Simulation summary

Within rev-vdW-DF2//r2SCAN+rVV10, the reaction Ti(NMe2)4 → Ti(NMe2)3* + NMe2* (Ti(NMe2)4 = tetrakis(dimethylamido)titanium) at a full inhibitor layer of acetic acid (bound by AcOH → C2H3O2* + ½ H2; 7.6 per nm²) on clean Ru(0001) (simulation cell cross-section 1.57 nm²) (remark: not checked against measurements; from a constrained structure, not a true saddle; its electronic state is in doubt; the inhibitors move aside, over an unknown barrier) is found to have a transition-state energy (relative to the separated reactants) of 6.26 eV, an activation barrier (from the adsorbed state) of 6.73 eV and a shift of the transition-state energy by the inhibitor (inhibited less uninhibited surface, each at its best site) of 8.57 eV.
gaseous GaF2(NH2) (name: amidodifluorogallium) was studied in ωB97X-D3(BJ), where its Ga-F distance (center to ligand) equals 1.744 Å, its Ga-N distance equals 1.787 Å, its F-Ga-F angle equals 115 degrees, its smallest F-Ga-N angle equals 122 degrees and its largest F-Ga-N angle equals 123 degrees.